Within DFT-r2SCAN, a (110)-cut slab of silicon dioxide (thickness of about 12 Å, with substitution of the outermost O by Se) (remark: doubtful) is found to have a DOS within ~0.2 eV of EF of 0.091 states/eV per atom.